Simulation summary

crystal; space group; case; functional; calculated widest gap near the Fermi level [eV]; calculated gap between filled and empty levels [eV]; net spin moment of the cell [μB]; largest spin moment on one atom [μB]
monoclinic ScYSi2O7; C2; bismuth-for-silicon substitution (Bi_Si), substitution level 1/6; PBE0; 3.012; 2.612; 1; 0.366